Calculated properties

- Ge on Ga's site with added H near the interface of Al2O3 on cation-terminated In0.5Ga0.5As(001), 3.6 Å deep in In0.5Ga0.5As, from interface 1 at its cation-terminated top (001) face bordering Al2O3: r2SCAN (remark: one site in one model; shallow levels aren't counted; the passivant doesn't stay bonded at the defect; includes a wider rearrangement of the stack) charge state stable throughout the band gap of In0.5Ga0.5As 2 e
- As vacancy in the interfacial region of pseudomorphic In0.5Al0.5As on In0.5Ga0.5As(001), z = 2.2 Å into In0.5Al0.5As, with z = 0 at interface 1, site surrounded by 2 Al and 2 In nearest neighbours: HISS (remark: one site in one model; shallow levels aren't counted) charge state stable throughout the band gap of In0.5Ga0.5As 1 e